Simulation summary

Q: What does r2SCAN give for ZrFe4Rh in F-43m, cubic?
A: The B_0 is 173 GPa.